Simulation summary

monoclinic Sn$_{2}$Au$_{3}$Ni$_{3}$ [Pm, monoclinic], -0.8% biaxial strain in the (001) plane
functional: r2SCAN meta-GGA
longest distance from Sn to its first shell of neighbours: 3.134 Å
strain normal to the (001) plane: 1.421 %

orthorhombic SnTi$_{3}$, at 8 GPa
functional: r2SCAN meta-GGA
longest distance from Sn to its first shell of neighbours: 2.996 Å
change in volume: -5.569 %

monoclinic tin monosulfide [P2$_{1}$/m, monoclinic], +2% biaxial strain in the (001) plane
functional: r2SCAN+rVV10
longest distance from Sn to its first shell of neighbours: 3.345 Å
strain normal to the (001) plane: -1.203 %

Sn2TiTe2Se4 [C2/m], -3% biaxial strain in the (001) plane
functional: r2SCAN+rVV10
longest distance from Sn to its first shell of neighbours: 2.881 Å
strain normal to the (001) plane: 5.205 %

orthorhombic SnPb$_{2}$S$_{3}$ [Amm2, orthorhombic], -1% uniaxial strain along [001]
functional: r2SCAN+rVV10
longest distance from Sn to its first shell of neighbours: 2.527 Å
mean transverse strain: 0.102 %

monoclinic SnGeSi$_{4}$N$_{8}$ [Pm, monoclinic], +0.5% uniaxial strain along [100]
functional: r2SCAN meta-GGA
longest distance from Sn to its first shell of neighbours: 2.019 Å

monoclinic Sn$_{2}$Ni$_{3}$CoY$_{4}$ [Cm, monoclinic], -1.5% biaxial strain in the (010) plane
functional: r2SCAN meta-GGA
longest distance from Sn to its first shell of neighbours: 2.727 Å
strain normal to the (010) plane: 1.728 %

orthorhombic tin(II) bromide [Pnma, orthorhombic], +3% uniaxial strain along [001]
functional: r2SCAN+rVV10
longest distance from Sn to its first shell of neighbours: 3.684 Å
mean transverse strain: -1.040 %